DFT results

Task: estimate the r2SCAN result for Li2SrMg10 (space group Fmmm).
Answer: volume 24 Å³ per atom

Q: What does r²SCAN+rVV10 give for CoAs2O6 (space group P-31m)?
A: The bulk elastic modulus is 179 GPa.

Q: What does G₀W₀@r²SCAN (with r²SCAN's spin-orbit coupling added) give for Pb3ZrTi2O9 (space group Pmm2)?
A: The computed lowest direct energy gap at the G0W0 level including spin–orbit interaction is 3.99 eV and the computed difference between the direct and fundamental band gaps (G0W0+SOC) is 0.29 eV.

Task: estimate the r²SCAN+rVV10 result for Hg2InBi5 (space group Cm).
Answer: volume 30 Å³ per atom

Task: estimate the r2SCAN result for Na5BiO5 (space group C2/m).
Answer: volume 14 Å³ per atom

Task: estimate the r2SCAN result for FeCo4Al (space group P3m1).
Answer: RMS Fermi velocity vF,rms 5.08 10⁵ m/s, ωp,a 6.51 eV, b-axis plasma energy ħω_p 6.51 eV and unscreened plasma frequency along c 5.54 eV

Q: What does the study of a defect (r²SCAN+rVV10, against HSE06's band edges) give for a Ga interstitial defect (Ga(i)) in RbNa2Bi (space group Pmmn)?
A: The defect formation energy at mid-gap under the most favorable growth conditions is 0.84 eV and the ΔEf of the interstitial (EF at mid-gap, μ of the pure element) is 0.69 eV.

Task: estimate the HSE06 result for Ca3Al2O6 (space group P1).
Answer: computed direct band gap 5.13 eV, density 2.95 g cm⁻³ and energy above the convex hull of competing phases 56 meV/atom
As measured, Ca3Al2O6 (cubic, Pa-3) has a density of 3.04 g/cm³ (298 K).

Task: estimate the r2SCAN result for HfMnAs (space group Pnma).
Answer: E_f -0.8 eV per atom

Task: estimate the r²SCAN+rVV10 result for the (11-1) surface of WSb2O6 (space group C2/m) (remark: a learned potential puts a cut that couldn't be used 0.06 J/m² lower; the crystal distorts in a learned potential).
Answer: E_vac − E_CBM (semilocal DFT) 4.40 eV and depth of the valence band maximum below the vacuum level in semilocal DFT 6.23 eV

Task: estimate the an optimally tuned hybrid (PBE-based) result for CsTmCdTe3 (space group Cmcm) (remark: 4f levels left out).
Answer: offset of the lowest direct gap above the band gap, calculated with the optimally tuned hybrid 0.08 eV, tuned fraction of short-range exact exchange 37.8 % and Wannier function spread (tuning orbital) 3.19 Å²

Task: estimate the r2SCAN result for GdThBi2 (space group R-3m).
Answer: Wulff shape elongation 1, flatness of the Wulff polyhedron 1, average surface energy γ_avg of the Wulff particle 0.56 J m⁻² and formation energy E_f of 5 nm NPs -0.754 eV per atom

Task: estimate the r2SCAN result for MoIrSi (space group Pnma).
Answer: largest atom-resolved magnetic moment 0.61 μB, magnetisation μ0M 0.00 T, magnitude of the spin polarization at the Fermi level 0.00 % and E(lowest non-FM order) − E(FM) -10 meV per magnetic atom

Task: estimate the r2SCAN result for ScPdP (space group Pnma).
Answer: magnetic moment per atom 0.0 μ_B/atom

Q: What does HSE06 give for ZnZrN2 (space group I4_1/amd)?
A: The computed band-gap energy is 1.8 eV.

Q: What does r²SCAN+rVV10 give for Sc10In3Te3 (space group P-62m)?
A: The E_f is -0.8 eV per atom.